NbMoRuCo (F-43m, #216) | AM05 | magnetic moment per atom: 0.16 μ_B/atom
Fe4PtPd3 (P4/mmm, #123) | HISS | magnetic moment per atom: 1.82 μ_B/atom